Calculated properties

near-interfacial V_O in an amorphous La₂O₃/SiO₂ bilayer, both layers amorphous, 2.4 Å into the amorphous La2O3 from interface 1; DFT-HSE06 (remark: one site in one model; the glass itself may hold the carrier; this method missed its lab check); E(+1/0) − E_V, with E_V of amorphous La₂O₃ 3.87 eV; E(0/-1) − E_V, with E_V of amorphous La₂O₃ 4.32 eV
an O vacancy near the interface of amorphous La2O3 on amorphous HfO2, 2.2 Å into the amorphous HfO2 from interface 2, at a site bonded to 4 Hf; DFT-r2SCAN (remark: one site in one model; the glass itself may hold the carrier; the same calculation in HSE06 missed its lab check); E(0/-2) − E_V, with E_V of amorphous La₂O₃ 3.34 eV